DFT results

## Si2CN4 (Aea2), B on N's site, on the 8b site with 1 C neighbours at a mean 1.21 Å
DD-RSH-CAM results
shortest B–C bond length, q = +2: 1.59 Å
distance of the B atom from the lattice site, charge +2: 1.22 Å
shortest B–C bond length, q = +1: 1.48 Å
distance of the B atom from the lattice site, charge +1: 0.99 Å
shortest B–C bond length, q = 0: 1.39 Å
distance of the B atom from the lattice site, charge 0: 0.09 Å

## C (carbon) (Fd-3m), boron interstitial defect
hybrid DFT (HSE06) results
remark: the guest may have taken a host atom's site
shortest B–C bond length, q = 0: 1.57 Å
shortest B–C bond length, q = -1: 1.55 Å
shortest B–C bond length, q = -2: 1.55 Å